Relaxed structures from a DFT study of the reaction N-Ta(NtBu)(NEt2)2* + N2H4 → N-Ta(NtBu)(NEt2)(NHNH2)* + HNEt2 (co-reactant's ligand exchange; following N-H* + Ta(NtBu)(NEt2)3 → N-Ta(NtBu)(NEt2)2* + HNEt2; the grafted Ta is bonded to one NH of the surface) on β-Si3N4(0001) with 6.0 NH2 and 6.0 NH per nm²

They can include metastable forms, forms that only their symmetry keeps from distorting, and reference structures, such as a clean host or a free molecule. Many lattices were held, and may come from another functional. Learned potentials proposed many of the starting structures, and made any amorphous part.

A slab (12 C, 77 H, 74 N, 45 Si and 1 Ta atoms), relaxed in r2SCAN+rVV10 with the first 60 atoms held:
209
Lattice="13.1581 0 0 -6.5791 11.3953 0 0 0 27.5" pbc="T T F"
H 10.907 0.976 6
H 6.859 1.361 6
H 1.971 1.461 6
H 4.328 4.775 6
H 0.28 5.159 6
H 8.55 5.26 6
H -2.251 8.573 6
H 6.859 8.958 6
H 1.971 9.058 6
H 4.546 1.866 6.36
H -0.657 2.727 6.36
H 9.268 3.005 6.359
H -2.033 5.664 6.36
H 5.922 6.525 6.36
H 2.69 6.803 6.359
H 4.546 9.463 6.36
H -0.657 10.323 6.36
H -3.89 10.602 6.359
N 8.772 0 7.197
Si 10.487 0.212 7.197
Si 7.731 1.378 7.197
Si 1.52 2.207 7.197
N -0.203 2.392 7.197
N 4.609 2.426 7.197
N 8.752 2.779 7.197
N 2.193 3.798 7.197
Si 3.908 4.011 7.197
Si 1.152 5.177 7.197
Si 8.099 6.006 7.197
N -1.97 6.225 7.197
N 6.376 6.19 7.197
N 2.173 6.577 7.197
N -4.386 7.597 7.197
Si -2.672 7.809 7.197
Si 7.731 8.975 7.197
Si 1.52 9.804 7.197
N -0.203 9.989 7.197
N 4.609 10.023 7.197
N -4.406 10.375 7.197
N 4.386 0 8.649
N 10.985 1.02 8.649
N 1.97 1.372 8.649
N 6.782 1.406 8.649
Si 5.059 1.591 8.649
Si -1.152 2.42 8.649
Si 9.251 3.586 8.649
N -2.193 3.798 8.649
N 4.406 4.818 8.649
N 0.203 5.205 8.649
N 8.549 5.171 8.649
Si -1.52 5.39 8.649
Si 5.427 6.218 8.649
Si 2.672 7.384 8.649
N 4.386 7.597 8.649
N -2.173 8.617 8.649
N 1.97 8.969 8.649
N 6.782 9.003 8.649
Si 5.059 9.188 8.649
Si -1.152 10.017 8.649
Si -3.908 11.183 8.649
Si 10.49 0.201 10.097
Si 7.742 1.385 10.096
Si 1.505 2.214 10.097
N -0.219 2.399 10.093
N 4.612 2.41 10.095
N 8.761 2.79 10.096
N 2.189 3.804 10.128
Si 3.909 3.997 10.098
Si 1.155 5.193 10.104
Si 8.085 6.006 10.101
N -1.96 6.212 10.098
N 6.359 6.188 10.095
N 2.181 6.592 10.099
N -4.383 7.596 10.125
Si -2.662 7.798 10.098
Si 7.737 8.982 10.095
Si 1.51 9.796 10.117
N -0.217 9.983 10.101
N 4.61 10.008 10.094
N -4.398 10.384 10.088
N 2.193 11.389 10.124
N 10.984 1.015 11.54
N 1.97 1.384 11.542
N 6.793 1.413 11.543
N 6.783 9.001 11.535
Si -3.907 11.202 11.536
Si 5.078 1.581 11.551
Si -1.166 2.414 11.553
Si 9.241 3.6 11.562
N 4.407 4.794 11.554
N 0.213 5.224 11.562
N 8.526 5.172 11.554
Si -1.509 5.397 11.569
Si 5.41 6.201 11.553
Si 2.663 7.395 11.566
N -2.168 8.603 11.552
N 1.947 8.963 11.583
Si 5.066 9.185 11.556
Si -1.145 9.997 11.572
N -2.197 3.807 11.662
N 4.383 7.592 11.659
N -2.185 11.386 11.661
N -0.155 2.405 12.929
N 4.581 2.443 12.94
N 6.403 6.188 12.944
N 4.587 10.069 12.935
N -4.455 10.341 12.898
Si 10.477 0.239 13.004
Si 7.724 1.359 13.001
Si 1.536 2.197 13.007
N 8.727 2.742 12.951
Si 3.904 4.006 13.012
Si 1.143 5.139 13.022
Si 8.099 5.995 13.015
N -2.017 6.28 12.956
N 2.191 6.503 12.959
Si -2.731 7.837 12.999
Si 7.702 8.963 12.993
N -0.149 10.002 12.982
N 8.773 0.01 13.133
N 8.735 7.59 13.138
Si 1.575 9.798 13.08
N 2.201 3.782 13.172
H 4.187 1.807 13.633
H 9.494 2.666 13.625
H -0.487 3.076 13.624
H -2.466 5.646 13.622
H 2.997 6.359 13.575
H 6.072 6.883 13.612
H -0.418 10.805 13.564
H 4.191 9.465 13.658
H -3.805 10.465 13.664
H 2.245 8.025 14.315
N 6.72 1.206 14.409
N 10.871 1.161 14.402
N 2.074 1.358 14.432
N 4.326 4.903 14.428
N 0.129 5.027 14.411
N 8.683 5.201 14.431
N -2.365 8.723 14.439
N 6.771 8.902 14.422
H -1.654 9.438 14.353
H -0.596 5.722 14.522
N 2.18 9.03 14.503
H 1.603 0.482 14.624
H 11.848 1.355 14.569
H 6.101 1.97 14.645
H 8.402 4.246 14.606
H 5.306 5.104 14.577
H 6.025 9.541 14.653
H -3.158 9.029 14.985
H 0.443 7.682 15.066
H 10.426 0.79 15.235
H 7.246 0.882 15.214
H 7.189 8.472 15.232
H 2.041 1.948 15.255
H 3.881 4.571 15.275
H 0.61 4.875 15.289
H 8.688 5.757 15.275
H 5.205 7.453 15.422
H -1.098 7.767 15.53
H -0.325 9.82 15.754
N -0.14 7.776 15.899
H 6.093 11.226 16.045
H 8.553 2.164 16.088
H 3.619 7.18 16.052
C 4.603 7.6 16.33
N 0.114 9.118 16.358
N 4.445 9.022 16.62
Ta 2.445 9.368 16.562
H 10.098 2.167 16.942
H 1.855 6.461 16.938
C 9.014 2.135 17.078
H 6.479 9.077 17.139
N 2.28 11.062 17.135
C 5.758 11.08 17.075
H 11.406 0.239 17.207
H 6.503 0.966 17.232
H 5.043 5.683 17.236
H -0.284 9.202 17.288
C 5.544 9.608 17.37
C 5.176 6.746 17.46
H 8.718 3.038 17.621
H 6.248 6.919 17.59
H 13.091 0.105 17.749
C 8.591 0.886 17.866
C 1.846 6.708 18.007
N 1.991 8.155 18.141
C 7.084 0.953 18.159
H -0.31 6.622 18.196
H 0.5 5.057 18.342
H 4.681 6.964 18.409
H 2.706 6.177 18.452
H 5.397 9.474 18.457
C 0.57 6.118 18.601
H 6.776 0.08 18.743
H 6.837 1.854 18.73
H 10.43 0.799 19.03
C 9.356 0.898 19.201
C 1.824 8.639 19.503
H 1.758 9.727 19.462
H 9.177 1.841 19.728
H 0.555 6.184 19.692
H 9.039 0.081 19.85
H 0.867 8.293 19.924
H 3.905 8.647 20.104
H 3.047 7.16 20.54
C 2.95 8.247 20.456
H 2.761 8.639 21.46

A slab (12 C, 77 H, 74 N, 45 Si and 1 Ta atoms), relaxed in r2SCAN+rVV10 with the first 60 atoms held:
209
Lattice="13.1581 0 0 -6.5791 11.3953 0 0 0 27.5" pbc="T T F"
H 10.907 0.976 6
H 6.859 1.361 6
H 1.971 1.461 6
H 4.328 4.775 6
H 0.28 5.159 6
H 8.55 5.26 6
H -2.251 8.573 6
H 6.859 8.958 6
H 1.971 9.058 6
H 4.546 1.866 6.36
H -0.657 2.727 6.36
H 9.268 3.005 6.359
H -2.033 5.664 6.36
H 5.922 6.525 6.36
H 2.69 6.803 6.359
H 4.546 9.463 6.36
H -0.657 10.323 6.36
H -3.89 10.602 6.359
N 8.772 0 7.197
Si 10.487 0.212 7.197
Si 7.731 1.378 7.197
Si 1.52 2.207 7.197
N -0.203 2.392 7.197
N 4.609 2.426 7.197
N 8.752 2.779 7.197
N 2.193 3.798 7.197
Si 3.908 4.011 7.197
Si 1.152 5.177 7.197
Si 8.099 6.006 7.197
N -1.97 6.225 7.197
N 6.376 6.19 7.197
N 2.173 6.577 7.197
N -4.386 7.597 7.197
Si -2.672 7.809 7.197
Si 7.731 8.975 7.197
Si 1.52 9.804 7.197
N -0.203 9.989 7.197
N 4.609 10.023 7.197
N -4.406 10.375 7.197
N 4.386 0 8.649
N 10.985 1.02 8.649
N 1.97 1.372 8.649
N 6.782 1.406 8.649
Si 5.059 1.591 8.649
Si -1.152 2.42 8.649
Si 9.251 3.586 8.649
N -2.193 3.798 8.649
N 4.406 4.818 8.649
N 0.203 5.205 8.649
N 8.549 5.171 8.649
Si -1.52 5.39 8.649
Si 5.427 6.218 8.649
Si 2.672 7.384 8.649
N 4.386 7.597 8.649
N -2.173 8.617 8.649
N 1.97 8.969 8.649
N 6.782 9.003 8.649
Si 5.059 9.188 8.649
Si -1.152 10.017 8.649
Si -3.908 11.183 8.649
Si 10.49 0.199 10.097
Si 7.741 1.387 10.093
Si 1.506 2.209 10.101
N -0.218 2.397 10.093
N 4.606 2.411 10.089
N 8.761 2.791 10.094
N 2.188 3.802 10.132
Si 3.909 3.997 10.097
Si 1.156 5.194 10.104
Si 8.084 6.008 10.101
N -1.964 6.209 10.096
N 6.358 6.19 10.096
N 2.178 6.597 10.103
N -4.386 7.598 10.13
Si -2.665 7.797 10.098
Si 7.736 8.987 10.1
Si 1.51 9.8 10.116
N -0.216 9.981 10.096
N 4.613 10.007 10.095
N -4.4 10.388 10.093
N 2.193 11.392 10.12
N 10.991 1.008 11.541
N 6.787 1.425 11.531
Si 5.072 1.578 11.544
N 4.405 4.799 11.55
N 6.787 9.012 11.549
N 1.956 1.375 11.553
Si -1.164 2.408 11.552
Si 9.238 3.601 11.558
N 0.212 5.23 11.562
N 8.528 5.176 11.554
Si -1.511 5.384 11.559
Si 5.41 6.204 11.555
Si 2.66 7.406 11.572
N -2.164 8.595 11.554
N 1.951 8.978 11.589
Si 5.067 9.184 11.559
Si -1.152 9.998 11.561
Si -3.91 11.195 11.555
N -2.19 11.385 11.645
N 10.96 3.797 11.652
N 4.381 7.594 11.657
N -0.158 2.411 12.931
N 4.562 2.44 12.924
N 8.719 2.752 12.949
N -2.032 6.243 12.947
N 6.408 6.204 12.942
N 4.563 10.061 12.937
N -4.411 10.319 12.934
Si 10.472 0.241 13.003
Si 7.707 1.372 12.993
Si 1.535 2.204 13.015
Si 3.898 4.005 13.002
Si 1.143 5.156 13.021
Si 8.102 6.001 13.016
N 2.178 6.529 12.972
Si -2.703 7.818 13.001
Si 7.716 8.959 13.006
N -0.154 10.012 12.955
N 8.77 0.036 13.116
Si 1.555 9.837 13.07
N 2.193 3.796 13.174
N 8.757 7.59 13.165
H 4.164 1.808 13.618
H 9.488 2.668 13.619
H -0.502 3.075 13.625
H -2.506 5.61 13.596
H 2.976 6.402 13.601
H 6.079 6.893 13.62
H -3.657 10.265 13.62
H -0.48 10.746 13.591
H 4.163 9.453 13.653
N 10.89 1.141 14.408
N 6.692 1.205 14.376
N 2.093 1.375 14.427
N 4.339 4.888 14.415
N 0.124 5.057 14.414
N 8.677 5.194 14.433
H 2.127 8.116 14.432
N -2.253 8.747 14.385
N 6.719 8.874 14.414
H -1.28 9.036 14.373
H -0.637 5.718 14.494
H 1.771 0.425 14.557
H 11.87 1.316 14.581
H 6.061 1.948 14.637
H 8.388 4.237 14.583
H 5.321 5.083 14.559
N 2.083 9.132 14.553
H 6.046 9.616 14.554
H 7.157 0.787 15.173
H 10.416 0.799 15.238
H 2.007 1.911 15.281
H 3.897 4.549 15.259
H 0.593 4.88 15.292
H 8.607 5.741 15.281
H 0.233 7.644 15.257
H -2.536 8.364 15.278
H 7.242 8.693 15.262
H 4.64 7.22 15.598
H 8.492 2.195 15.794
H -0.772 9.519 16.113
H 3.049 6.845 16.22
H 5.382 10.876 16.207
N 0.332 7.789 16.261
C 4.032 7.239 16.517
Ta 2.042 9.444 16.6
N -0.036 9.123 16.689
C 8.884 2.253 16.809
H 9.975 2.282 16.751
H -0.197 7.069 16.751
H 5.957 8.601 16.939
H 6.338 1.125 16.976
N 3.881 8.623 16.96
N 2.138 11.186 17.065
H 4.611 5.251 17.191
H 8.546 3.195 17.254
C 5.371 10.619 17.27
C 4.661 6.287 17.539
C 5.15 9.133 17.463
C 8.414 1.074 17.675
H 5.716 6.519 17.704
H 6.33 10.914 17.71
H 4.574 11.204 17.729
C 6.898 1.169 17.912
H 1.781 6.581 18.066
H 6.646 2.106 18.421
H 6.562 0.333 18.533
H 4.155 6.345 18.505
H 0.442 8.703 18.538
H 5.286 8.882 18.53
N 1.413 8.514 18.81
H 10.2 1.132 18.932
C 9.117 1.233 19.035
H -0.554 6.55 18.992
C 1.557 7.056 19.022
H 8.91 2.229 19.438
H 3.628 10.02 19.509
C 0.319 6.422 19.641
H 2.424 6.893 19.666
H 8.769 0.499 19.76
H 0.469 5.35 19.794
H 1.197 10.23 19.956
C 1.689 9.26 20.053
C 3.17 9.445 20.314
H 3.691 8.487 20.386
H 0.076 6.865 20.61
H 1.22 8.749 20.907
H 3.323 9.979 21.256

A slab (12 C, 77 H, 74 N, 45 Si and 1 Ta atoms), relaxed in r2SCAN+rVV10 with the first 60 atoms held:
209
Lattice="13.1581 0 0 -6.5791 11.3953 0 0 0 27.5" pbc="T T F"
H 10.907 0.976 6
H 6.859 1.361 6
H 1.971 1.461 6
H 4.328 4.775 6
H 0.28 5.159 6
H 8.55 5.26 6
H -2.251 8.573 6
H 6.859 8.958 6
H 1.971 9.058 6
H 4.546 1.866 6.36
H -0.657 2.727 6.36
H 9.268 3.005 6.359
H -2.033 5.664 6.36
H 5.922 6.525 6.36
H 2.69 6.803 6.359
H 4.546 9.463 6.36
H -0.657 10.323 6.36
H -3.89 10.602 6.359
N 8.772 0 7.197
Si 10.487 0.212 7.197
Si 7.731 1.378 7.197
Si 1.52 2.207 7.197
N -0.203 2.392 7.197
N 4.609 2.426 7.197
N 8.752 2.779 7.197
N 2.193 3.798 7.197
Si 3.908 4.011 7.197
Si 1.152 5.177 7.197
Si 8.099 6.006 7.197
N -1.97 6.225 7.197
N 6.376 6.19 7.197
N 2.173 6.577 7.197
N -4.386 7.597 7.197
Si -2.672 7.809 7.197
Si 7.731 8.975 7.197
Si 1.52 9.804 7.197
N -0.203 9.989 7.197
N 4.609 10.023 7.197
N -4.406 10.375 7.197
N 4.386 0 8.649
N 10.985 1.02 8.649
N 1.97 1.372 8.649
N 6.782 1.406 8.649
Si 5.059 1.591 8.649
Si -1.152 2.42 8.649
Si 9.251 3.586 8.649
N -2.193 3.798 8.649
N 4.406 4.818 8.649
N 0.203 5.205 8.649
N 8.549 5.171 8.649
Si -1.52 5.39 8.649
Si 5.427 6.218 8.649
Si 2.672 7.384 8.649
N 4.386 7.597 8.649
N -2.173 8.617 8.649
N 1.97 8.969 8.649
N 6.782 9.003 8.649
Si 5.059 9.188 8.649
Si -1.152 10.017 8.649
Si -3.908 11.183 8.649
Si 10.491 0.198 10.097
Si 7.74 1.39 10.098
Si 1.507 2.212 10.099
N -0.217 2.393 10.093
N 4.614 2.414 10.094
N 8.759 2.792 10.095
N 2.193 3.802 10.128
Si 3.913 4 10.1
Si 1.16 5.193 10.101
Si 8.086 6.008 10.101
N -1.963 6.21 10.092
N 6.36 6.191 10.095
N 2.183 6.595 10.101
N -4.386 7.597 10.123
Si -2.665 7.797 10.102
Si 7.738 8.985 10.1
Si 1.505 9.802 10.109
N -0.22 9.987 10.095
N 4.616 10.007 10.096
N -4.401 10.391 10.098
N 2.192 11.393 10.124
N 10.993 0.999 11.545
N 6.791 1.424 11.546
Si -1.506 5.379 11.549
N 1.959 1.386 11.555
Si 5.075 1.587 11.552
Si -1.166 2.405 11.551
Si 9.24 3.606 11.559
N 10.962 3.793 11.643
N 4.41 4.804 11.555
N 0.218 5.221 11.553
N 8.531 5.179 11.555
Si 5.421 6.207 11.558
Si 2.666 7.407 11.564
N -2.172 8.595 11.555
N 1.948 8.976 11.576
N 6.797 9.016 11.556
Si 5.077 9.184 11.558
Si -1.17 9.999 11.553
Si -3.913 11.204 11.555
N 4.383 0.001 11.65
N 4.387 7.596 11.659
N -0.162 2.417 12.932
N 4.572 2.455 12.938
N 8.73 2.744 12.947
N -2.008 6.24 12.926
N 6.425 6.211 12.941
N -0.163 10.032 12.929
N 4.564 10.053 12.939
N -4.423 10.343 12.942
Si 10.474 0.234 13.007
Si 7.718 1.368 13.005
Si 1.53 2.218 13.01
Si 3.9 4.022 13.011
Si 1.14 5.165 13.017
Si 8.125 6.013 13.022
N 2.179 6.534 12.962
Si -2.674 7.805 13.031
Si 7.729 8.961 13.016
Si 1.528 9.831 13.04
N 8.772 0.016 13.141
N 2.195 3.805 13.173
N -4.383 7.606 13.159
H 4.167 1.826 13.63
H 9.493 2.684 13.625
H -0.511 3.083 13.622
H -2.399 5.613 13.629
H 2.972 6.414 13.597
H 6.094 6.896 13.621
H -0.51 10.698 13.618
H 4.196 9.429 13.653
H -3.766 10.461 13.709
N 10.89 1.136 14.409
N 6.728 1.254 14.428
N 2.076 1.411 14.447
N 4.336 4.923 14.425
N 0.139 5.075 14.419
N 8.694 5.206 14.432
H 1.868 8.037 14.396
H -1.145 8.779 14.432
N 6.741 8.878 14.43
N -2.119 8.492 14.498
N 1.961 9.054 14.523
H 1.697 0.492 14.634
H 11.868 1.315 14.587
H 8.391 4.264 14.63
H 5.32 5.127 14.551
H -0.525 5.82 14.583
H 6.051 9.602 14.58
H 6.176 2.071 14.659
H -2.636 9.264 14.915
H 10.407 0.814 15.241
H 7.276 0.932 15.223
H 4.729 0.172 15.268
H 1.985 2 15.267
H 3.92 4.568 15.277
H 0.631 4.827 15.268
H 8.781 5.772 15.265
H 7.257 8.678 15.277
H 3.51 7.235 15.956
H 5.235 7.422 15.954
N -2.398 11.054 15.962
H 8.817 2.411 16.059
H 6.043 10.992 16.183
H -1.059 7.229 16.381
H 3.642 0.348 16.474
H 1.384 6.794 16.473
Ta 2.32 9.539 16.455
C 4.348 7.57 16.59
H -1.443 9.425 16.6
N 4.19 8.997 16.879
N -1.529 10.391 16.903
H -0.59 10.782 16.856
H 10.312 2.13 16.958
N 2.111 11.254 16.982
H 6.565 1.614 17.067
C 9.233 2.27 17.06
H -0.735 5.651 17.117
C -0.614 6.731 17.247
C 5.669 10.972 17.21
H 11.374 0.227 17.258
C 0.863 7.082 17.399
H 4.475 5.627 17.538
H 6.182 8.912 17.492
H 9.067 3.186 17.635
C 5.304 9.561 17.633
N 1.112 8.503 17.654
C 8.57 1.078 17.765
C 4.421 6.682 17.826
H 6.443 11.378 17.869
C 7.093 1.428 18.006
H -1.185 7.014 18.134
H 1.306 6.466 18.198
H 5.31 6.905 18.422
H 6.573 0.629 18.537
H 3.544 6.829 18.46
H 7.025 2.338 18.611
H 5.091 9.546 18.714
H 10.291 0.607 19.016
C 0.674 8.945 18.979
H 0.554 10.029 18.951
C 9.238 0.871 19.133
H -0.319 8.537 19.203
H 8.743 0.066 19.682
H 9.177 1.785 19.733
H 2.635 9.009 19.892
C 1.652 8.57 20.088
H 1.777 7.487 20.173
H 1.296 8.938 21.055

A slab (12 C, 77 H, 74 N, 45 Si and 1 Ta atoms), relaxed in r2SCAN+rVV10 with the first 60 atoms held:
209
Lattice="13.1581 0 0 -6.5791 11.3953 0 0 0 27.5" pbc="T T F"
H 10.907 0.976 6
H 6.859 1.361 6
H 1.971 1.461 6
H 4.328 4.775 6
H 0.28 5.159 6
H 8.55 5.26 6
H -2.251 8.573 6
H 6.859 8.958 6
H 1.971 9.058 6
H 4.546 1.866 6.36
H -0.657 2.727 6.36
H 9.268 3.005 6.359
H -2.033 5.664 6.36
H 5.922 6.525 6.36
H 2.69 6.803 6.359
H 4.546 9.463 6.36
H -0.657 10.323 6.36
H -3.89 10.602 6.359
N 8.772 0 7.197
Si 10.487 0.212 7.197
Si 7.731 1.378 7.197
Si 1.52 2.207 7.197
N -0.203 2.392 7.197
N 4.609 2.426 7.197
N 8.752 2.779 7.197
N 2.193 3.798 7.197
Si 3.908 4.011 7.197
Si 1.152 5.177 7.197
Si 8.099 6.006 7.197
N -1.97 6.225 7.197
N 6.376 6.19 7.197
N 2.173 6.577 7.197
N -4.386 7.597 7.197
Si -2.672 7.809 7.197
Si 7.731 8.975 7.197
Si 1.52 9.804 7.197
N -0.203 9.989 7.197
N 4.609 10.023 7.197
N -4.406 10.375 7.197
N 4.386 0 8.649
N 10.985 1.02 8.649
N 1.97 1.372 8.649
N 6.782 1.406 8.649
Si 5.059 1.591 8.649
Si -1.152 2.42 8.649
Si 9.251 3.586 8.649
N -2.193 3.798 8.649
N 4.406 4.818 8.649
N 0.203 5.205 8.649
N 8.549 5.171 8.649
Si -1.52 5.39 8.649
Si 5.427 6.218 8.649
Si 2.672 7.384 8.649
N 4.386 7.597 8.649
N -2.173 8.617 8.649
N 1.97 8.969 8.649
N 6.782 9.003 8.649
Si 5.059 9.188 8.649
Si -1.152 10.017 8.649
Si -3.908 11.183 8.649
Si 10.491 0.199 10.098
Si 7.74 1.389 10.098
Si 1.505 2.209 10.1
N -0.218 2.394 10.093
N 4.612 2.412 10.094
N 8.76 2.793 10.095
N 2.192 3.8 10.131
Si 3.913 3.998 10.1
Si 1.16 5.192 10.1
Si 8.086 6.007 10.102
N -1.963 6.21 10.094
N 6.36 6.19 10.095
N 2.184 6.592 10.1
N -4.387 7.598 10.128
Si -2.665 7.796 10.101
Si 7.738 8.987 10.101
Si 1.506 9.803 10.107
N -0.219 9.986 10.093
N 4.617 10.007 10.097
N -4.402 10.391 10.094
N 2.193 11.393 10.123
N 10.992 1.002 11.546
N 6.791 1.422 11.542
N 1.952 1.377 11.555
Si 5.076 1.582 11.551
Si -1.166 2.408 11.553
Si 9.241 3.603 11.56
N 10.962 3.797 11.649
N 4.411 4.801 11.556
N 0.217 5.224 11.554
N 8.534 5.179 11.556
Si -1.506 5.384 11.556
Si 5.42 6.204 11.557
Si 2.667 7.405 11.563
N -2.169 8.596 11.554
N 1.95 8.974 11.57
N 6.796 9.019 11.557
Si 5.075 9.185 11.559
Si -1.164 10.001 11.553
Si -3.913 11.199 11.554
N -2.196 11.392 11.644
N 4.388 7.595 11.658
N -0.161 2.42 12.933
N 4.568 2.447 12.935
N 8.729 2.74 12.944
N -2.008 6.25 12.94
N 6.426 6.212 12.94
N -0.162 10.02 12.93
N 4.567 10.057 12.94
N -4.402 10.327 12.946
Si 10.471 0.236 13.009
Si 7.714 1.365 13.007
Si 1.532 2.217 13.008
Si 3.902 4.015 13.013
Si 1.144 5.16 13.014
Si 8.124 6.008 13.022
N 2.184 6.527 12.96
Si -2.672 7.821 13.023
Si 7.729 8.957 13.014
Si 1.529 9.828 13.035
N 8.771 0.014 13.134
N 2.196 3.8 13.173
N -4.38 7.6 13.175
H 4.193 1.814 13.639
H 9.49 2.678 13.624
H -0.508 3.091 13.62
H -2.426 5.619 13.625
H 2.98 6.403 13.591
H 6.09 6.898 13.617
H -3.607 10.247 13.584
H -0.516 10.686 13.618
H 4.188 9.433 13.651
N 10.881 1.138 14.414
N 6.725 1.231 14.413
N 2.055 1.376 14.438
N 4.338 4.914 14.427
N 0.139 5.064 14.412
N 8.69 5.191 14.432
H 1.901 8.023 14.357
N -2.225 8.722 14.413
N 6.738 8.87 14.426
H 1.665 0.442 14.51
H 5.324 5.112 14.549
N 1.983 9.038 14.502
H 11.857 1.321 14.597
H 8.387 4.241 14.596
H -0.525 5.81 14.571
H -1.246 8.917 14.57
H 6.032 9.57 14.603
H 6.125 2.002 14.67
H 7.222 0.844 15.209
H 10.391 0.821 15.244
H 1.853 1.902 15.283
H 3.933 4.543 15.278
H 0.633 4.819 15.26
H 8.694 5.741 15.281
H -2.746 8.587 15.272
H 7.203 8.569 15.271
H -4.354 10.169 15.695
H 3.641 0.408 15.804
H 3.478 7.162 16.016
H 5.207 7.328 16.009
H 8.667 2.366 16.063
H 6.002 10.986 16.23
H 1.214 6.829 16.253
H -1.933 10.621 16.291
Ta 2.31 9.487 16.443
H -1.234 7.282 16.556
C 4.321 7.505 16.64
N -3.849 10.169 16.581
N -2.771 11.131 16.554
H -0.798 5.608 16.946
N 4.179 8.939 16.891
H 6.442 1.429 16.986
H 10.152 2.155 17.002
N 2.098 11.199 16.955
C 9.064 2.237 17.073
H 11.304 0.161 17.305
C -0.672 6.651 17.251
C 0.806 7.029 17.253
H -4.505 10.484 17.288
C 5.62 10.933 17.253
H 6.181 8.875 17.475
H 4.415 5.584 17.641
N 1.058 8.435 17.58
C 5.292 9.504 17.645
C 8.452 1 17.745
H 8.831 3.135 17.655
C 6.945 1.233 17.935
H 1.346 6.362 17.944
C 4.385 6.648 17.899
H 6.372 11.354 17.929
H -1.116 6.754 18.243
H 6.461 0.365 18.385
H 3.512 6.829 18.532
H 5.28 6.87 18.486
H 6.779 2.096 18.588
H 5.096 9.458 18.728
H -0.626 8.763 18.811
C 0.468 8.873 18.843
H 0.662 9.941 18.938
H 10.172 0.653 19.039
C 9.096 0.821 19.13
H 8.938 1.713 19.744
H 2.082 11.36 19.651
H 0.812 7.08 20.046
C 1.025 8.153 20.065
H 2.11 8.284 20.123
H 0.58 8.559 20.978
